Relaxed structures from a DFT study of In on Si's site at the threading edge (a-type) dislocation in SiC (P63mc)

They can include metastable forms and reference structures, such as a clean host or a free molecule. Learned potentials proposed many of the starting structures, and made any amorphous part.

The defect in the dipole's cell (C240InSi239, charge -1), relaxed in r2SCAN:
480
Lattice="13.9724 -16.1839 0.0157 16.7774 16.1839 -0.0009 0 0 10.0766" pbc="T T T"
Si 19.756 -5.748 0.012
Si 3.008 -3.271 0.006
Si 8.907 -3.331 0.009
Si 11.858 -3.199 0.008
Si 9.95 -0.524 0.008
Si 12.966 -0.444 0.008
Si 16.032 -0.38 0.018
Si 26.493 -0.403 0.013
Si 23.339 -0.289 0.025
Si 4.048 2.109 0.009
Si 7.646 2.097 0.023
Si 10.846 2.242 0.004
Si 9.007 4.911 0.002
Si 18.169 5.138 0.009
Si 21.192 5.204 0.014
Si 19.65 7.724 0.005
Si 18.17 10.345 0.002
Si 16.808 13.046 0.001
Si 4.809 -0.773 0.076
Si 7.114 -0.804 0.112
Si 19.183 -0.275 0.104
C 22.625 2.517 1.836
C 14.844 -13.965 1.898
C 13.497 -11.275 1.896
C 16.628 -11.313 1.907
C 10.431 -11.25 1.886
C 9.003 -8.589 1.881
C 12.041 -8.606 1.891
C 15.118 -8.592 1.899
C 18.234 -8.57 1.906
C 21.332 -8.547 1.91
C 7.488 -6.006 1.875
C 10.508 -5.962 1.886
C 13.533 -5.907 1.895
C 16.62 -5.852 1.899
C 22.899 -5.766 1.908
C 19.762 -5.737 1.912
C 5.96 -3.471 1.85
C 8.912 -3.366 1.884
C 3.023 -3.262 1.888
C 11.856 -3.225 1.896
C 14.89 -3.169 1.899
C 18.022 -3.07 1.903
C 24.609 -3.08 1.909
C 21.383 -2.958 1.896
C 7.301 -0.763 1.935
C 4.678 -0.679 1.927
C 1.835 -0.492 1.875
C 10.034 -0.547 1.887
C 12.968 -0.457 1.893
C 15.976 -0.395 1.906
C 26.523 -0.411 1.902
C 29.588 -0.443 1.898
C 23.414 -0.31 1.906
C 18.967 -0.169 1.904
C 4.103 2.099 1.896
C 7.499 2.056 1.904
C 10.768 2.212 1.894
C 13.87 2.3 1.884
C 25.494 2.307 1.875
C 28.516 2.252 1.89
C 16.836 2.4 1.865
C 19.705 2.593 1.874
C 5.817 4.813 1.893
C 8.974 4.883 1.902
C 12.097 4.974 1.892
C 15.151 5.041 1.883
C 24.203 5.04 1.87
C 18.134 5.136 1.868
C 21.188 5.153 1.87
C 10.468 7.668 1.894
C 13.558 7.701 1.888
C 16.603 7.73 1.882
C 19.649 7.698 1.883
C 22.728 7.655 1.875
C 21.201 10.219 1.875
C 18.175 10.335 1.884
C 12.052 10.387 1.89
C 15.133 10.384 1.886
C 16.816 13.034 1.887
C 13.76 13.065 1.888
Si 13.209 -14.859 2.527
Si 11.919 -12.161 2.523
Si 15.017 -12.184 2.523
Si 10.501 -9.492 2.522
Si 13.566 -9.496 2.525
Si 16.671 -9.495 2.526
Si 19.789 -9.512 2.526
Si 9.004 -6.858 2.522
Si 5.95 -6.816 2.522
Si 12.033 -6.839 2.524
Si 15.097 -6.79 2.525
Si 18.217 -6.717 2.528
Si 21.328 -6.685 2.533
Si 7.458 -4.293 2.516
Si 4.45 -4.248 2.516
Si 10.426 -4.213 2.522
Si 13.416 -4.12 2.524
Si 16.514 -4.042 2.527
Si 26.133 -4.005 2.536
Si 19.725 -3.855 2.542
Si 5.98 -1.77 2.511
Si 8.731 -1.624 2.521
Si 3.191 -1.502 2.534
Si 11.572 -1.439 2.521
Si 14.56 -1.377 2.518
Si 17.676 -1.271 2.515
Si 24.891 -1.301 2.547
Si 27.994 -1.344 2.533
Si 5.705 0.981 2.472
Si 9.279 1.173 2.506
Si 2.368 1.256 2.505
Si 12.433 1.32 2.514
Si 15.465 1.392 2.52
Si 26.923 1.36 2.526
Si 18.374 1.49 2.476
Si 23.927 1.454 2.536
Si 4.208 3.914 2.501
Si 7.418 3.893 2.501
Si 10.59 4.017 2.511
Si 13.679 4.09 2.514
Si 25.648 4.074 2.517
Si 16.698 4.161 2.509
Si 22.663 4.24 2.519
Si 19.665 4.329 2.509
Si 8.928 6.72 2.517
Si 12.034 6.776 2.518
Si 15.098 6.813 2.518
Si 24.236 6.768 2.519
Si 18.119 6.856 2.528
Si 21.184 6.855 2.53
Si 19.664 9.419 2.523
Si 10.48 9.488 2.52
Si 13.584 9.486 2.519
Si 16.634 9.48 2.521
Si 18.267 12.082 2.522
Si 15.252 12.153 2.52
Si 17.06 14.807 2.517
Si 22.964 -3.939 2.551
Si 21.149 1.836 2.621
Si 21.86 -1.253 2.663
C 5.96 -1.858 4.328
C 18.117 1.4 4.318
C 21.31 1.46 4.285
C 19.656 4.475 4.323
C 13.267 -14.864 4.426
C 11.945 -12.169 4.419
C 15.036 -12.188 4.423
C 10.511 -9.499 4.413
C 13.574 -9.503 4.42
C 16.676 -9.498 4.428
C 19.791 -9.528 4.435
C 9.006 -6.869 4.405
C 12.031 -6.851 4.415
C 5.953 -6.813 4.401
C 15.089 -6.802 4.425
C 18.217 -6.727 4.435
C 21.329 -6.704 4.44
C 4.445 -4.273 4.388
C 7.46 -4.32 4.392
C 10.421 -4.24 4.405
C 13.393 -4.137 4.42
C 16.487 -4.068 4.431
C 26.161 -4.017 4.436
C 19.736 -3.858 4.446
C 8.757 -1.7 4.401
C 3.236 -1.523 4.408
C 11.527 -1.469 4.416
C 14.5 -1.405 4.415
C 17.587 -1.382 4.406
C 28.06 -1.356 4.426
C 21.987 -1.327 4.403
C 24.977 -1.309 4.43
C 5.65 1.059 4.417
C 9.247 1.174 4.423
C 2.409 1.26 4.416
C 12.359 1.307 4.42
C 26.998 1.348 4.418
C 15.353 1.387 4.423
C 24.04 1.423 4.41
C 4.211 3.922 4.411
C 7.408 3.865 4.415
C 10.573 4.005 4.416
C 13.652 4.079 4.415
C 25.67 4.065 4.412
C 16.673 4.159 4.407
C 22.668 4.211 4.396
C 8.922 6.703 4.42
C 12.029 6.763 4.418
C 15.09 6.807 4.412
C 24.241 6.763 4.404
C 18.097 6.878 4.41
C 21.199 6.876 4.406
C 19.663 9.414 4.401
C 10.492 9.464 4.423
C 13.593 9.478 4.416
C 16.637 9.484 4.408
C 15.279 12.146 4.411
C 18.286 12.075 4.402
C 17.116 14.792 4.412
C 22.988 -3.996 4.459
Si 14.877 -13.972 5.047
Si 10.441 -11.26 5.042
Si 13.509 -11.284 5.043
Si 16.634 -11.317 5.04
Si 9.002 -8.603 5.041
Si 12.042 -8.616 5.043
Si 15.117 -8.6 5.043
Si 18.236 -8.579 5.046
Si 21.332 -8.558 5.048
Si 7.486 -6.023 5.042
Si 10.501 -5.981 5.043
Si 13.522 -5.918 5.043
Si 16.608 -5.866 5.047
Si 19.767 -5.747 5.045
Si 5.956 -3.517 5.046
Si 8.902 -3.42 5.049
Si 3.048 -3.278 5.035
Si 11.826 -3.243 5.043
Si 14.857 -3.182 5.044
Si 24.64 -3.083 5.05
Si 4.792 -0.697 5.002
Si 12.897 -0.469 5.047
Si 15.872 -0.374 5.042
Si 26.594 -0.421 5.044
Si 23.479 -0.333 5.019
Si 7.49 2.013 5.039
Si 4.104 2.111 5.022
Si 10.737 2.206 5.04
Si 28.558 2.24 5.046
Si 13.809 2.29 5.045
Si 25.546 2.291 5.045
Si 16.771 2.397 5.046
Si 22.621 2.426 4.995
Si 5.817 4.801 5.031
Si 8.966 4.861 5.028
Si 12.088 4.962 5.035
Si 15.142 5.031 5.036
Si 24.196 5.019 5.036
Si 18.14 5.136 5.031
Si 21.182 5.143 5.02
Si 10.472 7.652 5.035
Si 13.561 7.692 5.037
Si 16.599 7.734 5.04
Si 19.649 7.69 5.038
Si 22.731 7.654 5.04
Si 21.2 10.205 5.04
Si 18.185 10.328 5.037
Si 12.067 10.378 5.038
Si 15.146 10.38 5.038
Si 16.849 13.026 5.037
Si 13.795 13.061 5.035
Si 22.917 -5.792 5.056
Si 18.004 -3.109 5.052
Si 21.446 -2.957 5.066
Si 7.274 -1.023 5.099
Si 9.963 -0.562 5.063
Si 1.913 -0.502 5.056
Si 29.653 -0.452 5.053
Si 18.622 -0.111 5.111
In 19.737 2.526 5.097
C 14.865 -13.967 6.941
C 13.504 -11.272 6.933
C 16.626 -11.31 6.936
C 10.44 -11.246 6.927
C 9.008 -8.577 6.921
C 12.042 -8.597 6.929
C 15.116 -8.59 6.937
C 18.234 -8.582 6.944
C 21.333 -8.556 6.948
C 7.488 -5.995 6.917
C 10.499 -5.946 6.925
C 13.525 -5.899 6.934
C 16.615 -5.857 6.944
C 19.755 -5.753 6.947
C 5.955 -3.497 6.907
C 3.041 -3.277 6.905
C 8.874 -3.349 6.915
C 11.82 -3.219 6.927
C 14.866 -3.166 6.934
C 18.007 -3.087 6.947
C 24.597 -3.067 6.949
C 5.133 -0.783 6.876
C 6.773 -0.807 6.889
C 2.035 -0.508 6.939
C 9.807 -0.548 6.941
C 12.869 -0.464 6.933
C 15.907 -0.405 6.926
C 26.598 -0.417 6.936
C 29.677 -0.449 6.941
C 18.929 -0.312 6.907
C 23.545 -0.335 6.909
C 4.105 2.114 6.926
C 7.58 2.088 6.937
C 10.787 2.229 6.936
C 28.543 2.249 6.935
C 13.86 2.299 6.935
C 25.524 2.303 6.929
C 16.856 2.375 6.933
C 22.618 2.544 6.878
C 5.828 4.793 6.932
C 8.991 4.897 6.924
C 12.104 4.985 6.928
C 15.157 5.039 6.923
C 18.154 5.12 6.919
C 24.207 5.058 6.913
C 21.177 5.166 6.901
C 10.468 7.677 6.931
C 13.562 7.708 6.928
C 16.606 7.736 6.922
C 19.646 7.713 6.914
C 22.727 7.675 6.915
C 21.198 10.226 6.913
C 18.181 10.342 6.917
C 12.052 10.396 6.932
C 15.142 10.391 6.926
C 16.845 13.036 6.92
C 13.776 13.069 6.925
C 22.883 -5.751 6.957
C 21.316 -2.894 6.966
C 19.729 2.561 7.178
Si 4.58 -2.492 7.546
Si 22.319 0.848 7.535
Si 24.121 3.32 7.542
Si 16.519 -13.112 7.569
Si 13.354 -13.049 7.567
Si 11.989 -10.369 7.563
Si 15.08 -10.392 7.564
Si 18.227 -10.434 7.566
Si 8.962 -10.314 7.56
Si 7.491 -7.712 7.563
Si 10.523 -7.703 7.563
Si 13.568 -7.691 7.564
Si 16.662 -7.675 7.566
Si 19.777 -7.617 7.567
Si 5.958 -5.182 7.563
Si 8.966 -5.095 7.567
Si 11.972 -5.004 7.563
Si 15.028 -4.966 7.564
Si 18.138 -4.897 7.568
Si 24.485 -4.866 7.569
Si 21.315 -4.784 7.573
Si 7.345 -2.546 7.569
Si 10.25 -2.329 7.564
Si 13.262 -2.255 7.562
Si 16.338 -2.197 7.562
Si 26.249 -2.189 7.567
Si 19.517 -2.081 7.557
Si 23.071 -2.078 7.567
Si 3.755 0.34 7.566
Si 8.089 0.337 7.586
Si 0.557 0.446 7.559
Si 11.233 0.454 7.57
Si 14.29 0.52 7.569
Si 25.148 0.537 7.561
Si 28.203 0.48 7.569
Si 17.281 0.617 7.588
Si 20.105 0.87 7.635
Si 5.836 2.925 7.569
Si 9.121 3.091 7.559
Si 12.271 3.195 7.564
Si 27.071 3.174 7.565
Si 15.309 3.264 7.563
Si 18.23 3.401 7.618
Si 21.203 3.48 7.601
Si 7.386 5.77 7.554
Si 10.518 5.86 7.556
Si 13.61 5.921 7.557
Si 16.639 5.981 7.556
Si 19.657 5.992 7.559
Si 22.711 5.955 7.553
Si 21.188 8.511 7.559
Si 8.904 8.59 7.559
Si 12.018 8.598 7.557
Si 15.093 8.619 7.559
Si 18.141 8.596 7.557
Si 19.728 11.161 7.557
Si 13.629 11.291 7.556
Si 16.701 11.266 7.556
Si 18.422 13.903 7.555
Si 15.376 13.962 7.554
C 8.957 -10.304 9.442
C 7.496 -7.692 9.442
C 5.963 -5.149 9.435
C 8.984 -5.076 9.449
C 4.523 -2.477 9.429
C 7.402 -2.504 9.435
C 3.567 0.368 9.435
C 8.287 0.376 9.442
C 22.051 0.863 9.441
C 15.349 3.283 9.442
C 24.106 3.333 9.415
C 16.643 5.993 9.439
C 19.66 6.016 9.44
C 22.724 5.983 9.429
C 21.194 8.527 9.441
C 18.136 8.606 9.446
C 19.714 11.169 9.446
C 18.373 13.915 9.447
C 15.33 13.97 9.449
C 14.433 -15.725 9.46
C 16.491 -13.102 9.472
C 13.32 -13.038 9.461
C 11.979 -10.359 9.455
C 15.072 -10.383 9.465
C 18.227 -10.435 9.473
C 10.527 -7.692 9.45
C 13.571 -7.679 9.46
C 16.666 -7.669 9.467
C 19.776 -7.609 9.474
C 22.875 -7.59 9.477
C 11.988 -4.986 9.458
C 15.046 -4.951 9.463
C 18.151 -4.883 9.47
C 24.472 -4.859 9.472
C 21.314 -4.787 9.478
C 10.301 -2.304 9.453
C 13.314 -2.238 9.459
C 16.391 -2.181 9.465
C 26.203 -2.184 9.469
C 19.581 -2.072 9.481
C 23.02 -2.085 9.475
C 11.344 0.476 9.451
C 14.39 0.535 9.458
C 28.124 0.49 9.462
C 17.447 0.62 9.454
C 25.03 0.551 9.461
C 20.429 0.865 9.5
C 5.84 2.884 9.466
C 9.153 3.108 9.466
C 12.31 3.212 9.458
C 27.039 3.188 9.45
C 18.269 3.413 9.476
C 21.216 3.538 9.459
C 7.386 5.772 9.461
C 10.527 5.871 9.459
C 13.62 5.934 9.451
C 12.014 8.607 9.455
C 15.088 8.629 9.451
C 13.611 11.299 9.452
C 16.684 11.277 9.45
Si 14.813 -13.962 10.085
Si 13.483 -11.265 10.083
Si 16.61 -11.304 10.086
Si 10.419 -11.237 10.079
Si 9 -8.57 10.079
Si 12.037 -8.589 10.081
Si 15.113 -8.581 10.083
Si 18.234 -8.575 10.085
Si 21.332 -8.546 10.088
Si 7.488 -5.974 10.081
Si 10.508 -5.938 10.081
Si 13.537 -5.885 10.082
Si 16.627 -5.841 10.082
Si 22.882 -5.742 10.087
Si 5.955 -3.434 10.065
Si 14.906 -3.144 10.083
Si 18.045 -3.055 10.083
Si 24.567 -3.051 10.088
Si 21.319 -2.918 10.076
Si 1.903 -0.497 10.069
Si 29.591 -0.44 10.088
Si 13.929 2.313 10.077
Si 25.462 2.317 10.073
Si 28.489 2.256 10.083
Si 16.916 2.389 10.082
Si 22.583 2.542 10.067
Si 19.813 2.57 10.08
Si 5.828 4.793 10.071
Si 12.126 4.997 10.077
Si 15.18 5.051 10.074
Si 24.189 5.056 10.069
Si 10.474 7.687 10.075
Si 13.566 7.717 10.075
Si 16.612 7.737 10.077
Si 22.73 7.684 10.077
Si 21.202 10.244 10.079
Si 12.041 10.407 10.074
Si 15.13 10.398 10.076
Si 13.74 13.081 10.075

The defect in the dipole's cell (C240InSi239, charge -1), relaxed in r2SCAN:
480
Lattice="13.9724 -16.1839 0.0157 16.7774 16.1839 -0.0009 0 0 10.0766" pbc="T T T"
Si 3.011 -3.268 0.007
Si 8.907 -3.338 0.008
Si 11.856 -3.203 0.007
Si 9.95 -0.531 0.008
Si 16.023 -0.385 0.008
Si 26.494 -0.402 0.013
Si 23.334 -0.293 0.02
Si 4.046 2.113 0.008
Si 7.644 2.095 0.022
Si 10.846 2.235 0.004
Si 21.183 5.194 0.006
Si 13.564 7.713 0.047
Si 16.617 7.734 0.047
Si 15.133 10.401 0.048
Si 4.814 -0.77 0.075
Si 7.121 -0.807 0.113
Si 19.165 -0.25 0.072
C 19.714 2.599 1.842
C 14.84 -13.96 1.898
C 10.425 -11.251 1.889
C 13.493 -11.272 1.896
C 16.624 -11.307 1.906
C 9.001 -8.595 1.883
C 12.039 -8.606 1.892
C 15.116 -8.586 1.899
C 18.231 -8.562 1.906
C 21.325 -8.543 1.909
C 7.485 -6.012 1.877
C 10.508 -5.968 1.886
C 13.533 -5.906 1.894
C 16.621 -5.842 1.898
C 22.899 -5.763 1.907
C 19.762 -5.726 1.911
C 5.962 -3.47 1.851
C 8.915 -3.377 1.883
C 3.028 -3.258 1.889
C 11.857 -3.23 1.896
C 14.89 -3.167 1.897
C 18.026 -3.052 1.902
C 24.614 -3.079 1.909
C 21.386 -2.948 1.895
C 7.316 -0.773 1.933
C 4.686 -0.673 1.927
C 10.04 -0.557 1.886
C 1.842 -0.485 1.875
C 12.973 -0.462 1.89
C 15.981 -0.394 1.895
C 26.525 -0.406 1.901
C 29.59 -0.437 1.897
C 23.423 -0.312 1.903
C 18.964 -0.127 1.891
C 4.096 2.106 1.895
C 7.49 2.052 1.902
C 10.765 2.201 1.894
C 13.876 2.294 1.884
C 25.483 2.307 1.883
C 28.509 2.255 1.891
C 16.849 2.401 1.865
C 22.591 2.487 1.855
C 5.812 4.817 1.892
C 8.968 4.879 1.9
C 12.092 4.959 1.887
C 15.153 5.039 1.883
C 24.195 5.03 1.876
C 18.151 5.113 1.868
C 21.182 5.135 1.879
C 22.728 7.648 1.877
C 10.457 7.665 1.889
C 13.537 7.683 1.931
C 16.627 7.712 1.924
C 19.659 7.695 1.874
C 21.203 10.218 1.876
C 18.178 10.335 1.885
C 12.057 10.385 1.89
C 15.138 10.408 1.929
C 16.825 13.045 1.882
C 13.761 13.075 1.884
Si 13.205 -14.856 2.526
Si 11.917 -12.16 2.525
Si 15.014 -12.18 2.523
Si 10.499 -9.492 2.524
Si 13.565 -9.493 2.525
Si 16.669 -9.49 2.525
Si 19.785 -9.508 2.525
Si 9.001 -6.861 2.523
Si 5.947 -6.82 2.523
Si 12.033 -6.84 2.524
Si 15.098 -6.784 2.524
Si 18.217 -6.71 2.526
Si 21.328 -6.681 2.532
Si 7.456 -4.298 2.515
Si 4.451 -4.248 2.516
Si 10.427 -4.22 2.521
Si 13.416 -4.121 2.523
Si 16.516 -4.031 2.523
Si 26.144 -4.009 2.536
Si 22.973 -3.942 2.55
Si 19.727 -3.846 2.54
Si 5.987 -1.767 2.511
Si 8.738 -1.637 2.519
Si 3.196 -1.498 2.534
Si 11.576 -1.444 2.52
Si 14.563 -1.377 2.513
Si 17.68 -1.25 2.5
Si 24.905 -1.305 2.545
Si 27.999 -1.339 2.532
Si 5.688 0.994 2.474
Si 9.273 1.159 2.504
Si 2.364 1.261 2.505
Si 12.436 1.315 2.512
Si 15.472 1.391 2.507
Si 23.923 1.446 2.535
Si 26.918 1.361 2.528
Si 18.394 1.534 2.481
Si 4.203 3.92 2.5
Si 7.412 3.892 2.499
Si 10.585 4.007 2.509
Si 13.679 4.09 2.514
Si 25.646 4.073 2.522
Si 16.694 4.167 2.51
Si 22.659 4.23 2.529
Si 19.669 4.302 2.524
Si 8.922 6.719 2.515
Si 12.014 6.76 2.524
Si 15.098 6.812 2.536
Si 18.141 6.841 2.526
Si 21.184 6.849 2.522
Si 24.234 6.764 2.522
Si 19.663 9.416 2.522
Si 10.485 9.485 2.52
Si 13.588 9.483 2.538
Si 16.639 9.478 2.538
Si 18.268 12.083 2.522
Si 15.26 12.174 2.525
Si 17.066 14.813 2.514
Si 21.106 1.824 2.648
Si 21.887 -1.259 2.66
C 5.964 -1.857 4.327
C 13.257 -14.855 4.424
C 11.941 -12.164 4.42
C 15.033 -12.182 4.422
C 10.509 -9.5 4.415
C 13.574 -9.498 4.42
C 16.673 -9.492 4.427
C 19.783 -9.524 4.433
C 9.006 -6.871 4.406
C 12.032 -6.852 4.415
C 5.946 -6.83 4.403
C 15.093 -6.791 4.424
C 18.216 -6.716 4.433
C 21.325 -6.695 4.439
C 4.447 -4.275 4.388
C 7.458 -4.328 4.391
C 10.424 -4.245 4.404
C 13.395 -4.136 4.418
C 16.497 -4.042 4.429
C 26.167 -4.016 4.438
C 19.735 -3.834 4.444
C 8.763 -1.714 4.399
C 3.24 -1.519 4.409
C 11.532 -1.473 4.414
C 14.506 -1.405 4.41
C 17.603 -1.305 4.396
C 21.974 -1.287 4.406
C 24.982 -1.305 4.429
C 28.06 -1.34 4.424
C 5.642 1.065 4.416
C 9.248 1.16 4.422
C 2.405 1.268 4.415
C 12.38 1.301 4.419
C 15.41 1.377 4.412
C 23.976 1.422 4.412
C 26.972 1.356 4.42
C 18.313 1.571 4.394
C 21.131 1.676 4.384
C 4.206 3.928 4.41
C 7.4 3.861 4.413
C 10.564 3.989 4.413
C 13.656 4.07 4.415
C 25.664 4.064 4.415
C 16.676 4.159 4.409
C 22.679 4.218 4.404
C 19.661 4.276 4.4
C 8.906 6.699 4.417
C 11.995 6.736 4.399
C 15.093 6.801 4.425
C 18.149 6.827 4.386
C 21.188 6.837 4.398
C 24.243 6.762 4.406
C 19.665 9.406 4.401
C 10.489 9.465 4.425
C 13.597 9.474 4.431
C 16.648 9.472 4.42
C 18.289 12.076 4.403
C 15.29 12.182 4.393
C 17.122 14.807 4.409
C 22.985 -3.981 4.458
Si 14.871 -13.967 5.046
Si 10.44 -11.26 5.045
Si 13.508 -11.28 5.043
Si 16.63 -11.312 5.039
Si 9.003 -8.602 5.043
Si 12.042 -8.616 5.043
Si 15.117 -8.593 5.043
Si 18.232 -8.573 5.045
Si 21.323 -8.557 5.048
Si 7.48 -6.031 5.043
Si 10.501 -5.984 5.044
Si 13.523 -5.917 5.043
Si 16.613 -5.851 5.045
Si 19.766 -5.738 5.045
Si 5.956 -3.518 5.046
Si 8.902 -3.431 5.049
Si 3.049 -3.276 5.037
Si 11.827 -3.246 5.042
Si 14.857 -3.18 5.042
Si 18.009 -3.07 5.048
Si 4.797 -0.694 5.002
Si 12.898 -0.472 5.047
Si 15.87 -0.379 5.046
Si 26.598 -0.414 5.047
Si 23.493 -0.344 5.028
Si 7.481 2.009 5.038
Si 4.098 2.117 5.022
Si 10.737 2.196 5.039
Si 28.547 2.245 5.047
Si 13.832 2.287 5.042
Si 25.517 2.292 5.048
Si 19.735 2.546 5.037
Si 22.599 2.461 5.031
Si 5.811 4.803 5.03
Si 8.958 4.856 5.026
Si 12.076 4.948 5.037
Si 15.139 5.035 5.046
Si 24.203 5.026 5.043
Si 18.153 5.105 5.045
Si 21.181 5.114 5.031
Si 10.458 7.644 5.038
Si 22.724 7.636 5.041
Si 13.526 7.667 5.029
Si 16.64 7.701 5.031
Si 19.659 7.681 5.041
Si 21.197 10.202 5.042
Si 18.185 10.326 5.046
Si 12.075 10.374 5.047
Si 15.158 10.414 5.03
Si 16.856 13.04 5.039
Si 13.802 13.073 5.039
Si 22.917 -5.787 5.056
Si 24.649 -3.085 5.052
Si 21.446 -2.939 5.064
Si 7.283 -1.034 5.1
Si 9.963 -0.572 5.063
Si 1.918 -0.495 5.056
Si 29.656 -0.444 5.052
Si 18.674 -0.06 5.106
Si 16.795 2.413 5.051
C 16.792 7.628 6.849
C 14.862 -13.96 6.94
C 13.502 -11.267 6.933
C 16.623 -11.305 6.935
C 10.439 -11.243 6.93
C 9.012 -8.577 6.923
C 12.042 -8.596 6.93
C 15.114 -8.585 6.936
C 18.226 -8.576 6.943
C 21.311 -8.553 6.947
C 7.489 -5.998 6.917
C 10.499 -5.949 6.925
C 13.524 -5.898 6.933
C 16.615 -5.847 6.941
C 19.751 -5.744 6.946
C 5.959 -3.496 6.907
C 8.875 -3.357 6.914
C 3.048 -3.272 6.906
C 11.82 -3.223 6.926
C 14.865 -3.166 6.932
C 18.008 -3.071 6.943
C 24.596 -3.063 6.95
C 5.139 -0.781 6.875
C 6.777 -0.81 6.887
C 9.805 -0.563 6.94
C 2.048 -0.491 6.939
C 12.87 -0.472 6.932
C 15.908 -0.412 6.925
C 26.594 -0.395 6.937
C 29.679 -0.433 6.94
C 18.944 -0.31 6.89
C 23.555 -0.337 6.913
C 4.104 2.119 6.926
C 7.575 2.084 6.936
C 10.78 2.205 6.935
C 13.87 2.287 6.933
C 25.515 2.311 6.933
C 28.538 2.257 6.936
C 16.859 2.366 6.93
C 22.631 2.545 6.895
C 19.746 2.568 6.899
C 5.821 4.795 6.931
C 8.978 4.889 6.922
C 12.078 4.935 6.929
C 15.157 5.034 6.931
C 18.179 5.086 6.92
C 24.21 5.059 6.921
C 21.189 5.17 6.899
C 13.361 7.582 6.855
C 10.415 7.673 6.933
C 19.692 7.711 6.915
C 22.741 7.671 6.915
C 21.203 10.228 6.914
C 18.185 10.344 6.923
C 12.055 10.394 6.937
C 15.159 10.619 6.851
C 13.759 13.119 6.926
C 16.873 13.08 6.922
C 22.878 -5.746 6.957
C 21.316 -2.883 6.965
Si 4.585 -2.49 7.547
Si 22.333 0.843 7.536
Si 20.123 0.893 7.545
Si 21.196 3.477 7.547
Si 13.57 5.896 7.549
Si 11.981 8.572 7.548
Si 18.171 8.581 7.549
Si 13.638 11.335 7.547
Si 16.708 11.309 7.548
Si 16.516 -13.108 7.568
Si 13.352 -13.045 7.566
Si 11.988 -10.367 7.564
Si 15.079 -10.388 7.564
Si 18.223 -10.43 7.566
Si 8.964 -10.311 7.565
Si 7.497 -7.713 7.563
Si 10.525 -7.704 7.564
Si 13.567 -7.69 7.563
Si 16.659 -7.67 7.564
Si 19.767 -7.613 7.566
Si 22.854 -7.596 7.572
Si 5.96 -5.18 7.564
Si 8.965 -5.1 7.567
Si 11.971 -5.006 7.562
Si 15.026 -4.965 7.562
Si 18.138 -4.887 7.564
Si 24.493 -4.869 7.57
Si 21.316 -4.78 7.571
Si 7.348 -2.549 7.569
Si 10.249 -2.338 7.564
Si 13.26 -2.259 7.561
Si 16.335 -2.2 7.561
Si 26.244 -2.166 7.567
Si 19.525 -2.077 7.555
Si 23.077 -2.081 7.569
Si 3.759 0.346 7.565
Si 8.09 0.334 7.586
Si 11.227 0.441 7.569
Si 0.561 0.452 7.558
Si 14.287 0.516 7.568
Si 25.151 0.547 7.566
Si 28.204 0.488 7.569
Si 17.277 0.613 7.578
Si 5.832 2.927 7.568
Si 9.115 3.085 7.557
Si 12.26 3.172 7.56
Si 27.068 3.177 7.566
Si 15.31 3.267 7.566
Si 24.125 3.329 7.559
Si 18.261 3.377 7.56
Si 7.378 5.771 7.552
Si 10.505 5.851 7.553
Si 16.668 5.963 7.551
Si 19.665 5.993 7.556
Si 22.717 5.958 7.56
Si 21.209 8.514 7.56
In 15.072 8.625 7.568
Si 19.727 11.163 7.558
Si 18.436 13.922 7.555
Si 15.381 13.977 7.551
C 8.952 -10.306 9.446
C 7.495 -7.696 9.443
C 5.965 -5.149 9.436
C 8.984 -5.082 9.449
C 4.528 -2.474 9.43
C 7.406 -2.507 9.434
C 3.573 0.373 9.435
C 8.291 0.373 9.441
C 11.344 0.466 9.449
C 17.443 0.611 9.443
C 20.406 0.893 9.43
C 22.037 0.857 9.429
C 15.357 3.276 9.447
C 24.093 3.33 9.433
C 18.292 3.391 9.424
C 21.199 3.53 9.415
C 16.652 5.987 9.445
C 19.664 6.014 9.436
C 22.719 5.977 9.438
C 21.2 8.528 9.441
C 18.137 8.602 9.446
C 19.717 11.171 9.448
C 18.381 13.923 9.446
C 15.334 13.977 9.448
C 14.436 -15.72 9.459
C 16.488 -13.098 9.471
C 13.316 -13.035 9.461
C 11.974 -10.359 9.456
C 15.069 -10.379 9.465
C 18.224 -10.43 9.472
C 10.525 -7.695 9.451
C 13.568 -7.679 9.46
C 16.663 -7.662 9.466
C 19.77 -7.601 9.473
C 22.867 -7.587 9.475
C 11.987 -4.99 9.457
C 15.043 -4.951 9.461
C 18.15 -4.872 9.467
C 24.473 -4.858 9.473
C 21.313 -4.778 9.477
C 10.302 -2.312 9.452
C 13.312 -2.242 9.457
C 16.387 -2.182 9.462
C 26.202 -2.177 9.469
C 19.578 -2.055 9.48
C 23.022 -2.085 9.475
C 14.389 0.529 9.455
C 28.123 0.494 9.462
C 25.024 0.555 9.464
C 5.837 2.887 9.465
C 9.151 3.104 9.465
C 12.312 3.199 9.456
C 27.031 3.187 9.453
C 7.383 5.774 9.46
C 10.523 5.866 9.458
C 13.617 5.93 9.453
C 12.013 8.6 9.456
C 13.618 11.302 9.453
C 16.685 11.281 9.452
C 15.088 8.626 9.692
Si 14.811 -13.96 10.085
Si 13.48 -11.263 10.083
Si 16.608 -11.301 10.085
Si 10.416 -11.237 10.082
Si 8.998 -8.572 10.081
Si 12.035 -8.59 10.082
Si 15.111 -8.578 10.082
Si 18.231 -8.57 10.084
Si 21.329 -8.542 10.088
Si 7.486 -5.977 10.082
Si 10.506 -5.942 10.082
Si 13.535 -5.886 10.081
Si 16.626 -5.835 10.08
Si 19.755 -5.741 10.087
Si 22.885 -5.741 10.085
Si 5.957 -3.434 10.065
Si 14.902 -3.147 10.08
Si 24.574 -3.053 10.088
Si 18.044 -3.046 10.08
Si 21.322 -2.912 10.073
Si 1.907 -0.493 10.068
Si 12.963 -0.449 10.082
Si 29.593 -0.438 10.087
Si 13.93 2.309 10.076
Si 25.456 2.316 10.08
Si 28.485 2.257 10.083
Si 16.926 2.386 10.066
Si 22.562 2.533 10.063
Si 19.812 2.572 10.059
Si 5.826 4.796 10.069
Si 9.006 4.91 10.077
Si 12.126 4.992 10.073
Si 15.18 5.055 10.071
Si 18.178 5.125 10.07
Si 24.185 5.055 10.076
Si 10.473 7.687 10.071
Si 19.65 7.728 10.076
Si 22.728 7.683 10.079
Si 21.201 10.246 10.079
Si 18.167 10.344 10.075
Si 12.051 10.402 10.069
Si 16.814 13.048 10.074
Si 13.744 13.082 10.071
